Task: estimate the TM result for a free-standing 2D crystal of PtTeSe4 (P-1, triclinic) (3-layer).
Answer: VBM depth below vacuum 5.10 eV

Q: What does PET-MAD-S 1.6 (machine-learned potential) give for CaRh2Al2 (P4/nmm, tetragonal)?
A: The volume is 18.1 Å^3/atom.

Task: estimate the HSE06 result for a (110) slab of ZrGeO4 (I41/amd, tetragonal) (4.7 Å thick film).
Answer: calculated electronic band gap 5.03 eV

Q: What does PBEsol give for Au on the Ru site (Au_Ru) in SrRuIr2Ga4 (R-3m, rhombohedral) (1-in-4 replacement)?
A: The near-Fermi-level density of states (DOS, window half-width ≈ 0.4 eV) is 0.388 states/eV per atom.